compound & space group & measured & theory & remark & result \\
\hline
K2H2Se & C2/c & - & r²SCAN+SOC & doubtful & electron band mass 0.63 m₀ \\
tetragonal perovskite PbTiO$_3$ & - & bulk modulus 85.7 GPa (tetragonal perovskite, X-ray diffraction) & PET-OMAD-S (machine-learned potential) & - & bulk elastic modulus 76 GPa \\
Zr$_4$GaC$_2$S & #187 & - & PBEsol & - & bulk elastic modulus 154 GPa \\
SrScPt$_2$Zn & #119 & - & r2SCAN & - & V/N 21.2 Å3/atom \\
La$_2$O$_2$S & #58 & - & r2SCAN & - & max. Γ phonon freq. (computed cell) 562.1 1/cm \\
MgSeO$_4$ & #82 & - & HSE06 & - & a-axis lattice constant 5.428 Å; lattice parameter c 7.840 Å; density 2.405 g/cm³; mean NN distance 1.682 Å \\
MgZn$_5$CdS$_7$ & #8 & - & PBEsol & - & bulk elastic modulus 72 GPa \\
Dy$_2$AsO$_2$ & #139 & - & HSE06 & - & calculated electronic band gap 0.00 eV \\